Simulation summary

| Compound | Symmetry | System | Theory | Remark | Result |
|---|---|---|---|---|---|
| Sn2ZrS3Se3 | P3m1 | - | rVV10 | - | lowest zone-centre optic mode frequency (negative when imaginary) 21.61 1/cm |
| TiRh3 | Pm-3m | -1.5% uniaxial strain along [001] | HSE | without LO-TO splitting | highest Γ-point phonon frequency 239 1/cm |
| AlIn3As2P2 | Pmm2 | - | r²SCAN+SOC | - | volume per atom 25.6 Å^3/atom |
| FrAgCu2TeSe | C2/m | 2 + 2 superlattice | r²SCAN | - | enthalpy of formation -0.43 eV atom⁻¹ |
| La2PSb | P4/mmm | - | GGA-PBEsol | without LO-TO splitting | highest Γ-point phonon frequency 168 1/cm |
| SnHg2GeAs4 | I-42m | - | SevenNet-0 (machine-learned potential) | - | lowest zone-centre optic mode frequency (negative when imaginary) 23.92 1/cm |
| AuCa2O2Br | R-3m | under biaxial strain of -3% in the (0001) plane | SevenNet-0 (machine-learned potential) | - | strain energy E_s 13.16 meV per atom; average of the two in-plane principal stresses (tension taken as positive) -3.507 GPa |
| Al2Ga3YN6 | P-4m2 | - | HLE16 | - | mean high-frequency relative permittivity 5.005; static refractive index n(0) averaged over directions 2.237 |
| Zn3Hg2S2Se3 | R3m | - | r²SCAN | - | lowest zone-centre optic mode frequency (negative when imaginary) 19.92 1/cm |
| Al5Ti2 | C2/m | - | r²SCAN | - | density of states within about 0.2 eV of the Fermi energy 0.583 states/eV per atom |
| In2TiF6 | C2/m | - | GGA-PBEsol | doubtful | ν_VRH 0.306 |
| GaIn2Ag3O6 | C2/m | - | GGA-PBEsol | - | enthalpy of formation -1.14 eV atom⁻¹ |
| Cd3STe2 | C2 | on the lattice of Hg3STe2 | HSE | doubtful: this method may have relaxed the cell to another structure than the given one | computed direct band gap 0.940 eV |
| AgZrNb | I4mm | keeping the HfZrAg lattice | r²SCAN | - | resistivity–mean free path product in the basal plane 8.661 10⁻¹⁶ Ω m²; ρ_0λ along c 10.98 10⁻¹⁶ Ω m² |
| LaIn2BiTe4 | P2/m | +3.6% biaxial strain in the (001) plane, other dimensions held | HISS | - | computed direct band gap 1.169 eV; strain energy E_s 20.93 meV per atom; average of the two in-plane principal stresses (tension taken as positive) 2.397 GPa |
| CdCa2O3 | Immm | - | vdW-DF-cx | - | enthalpy of formation -2.64 eV atom⁻¹ |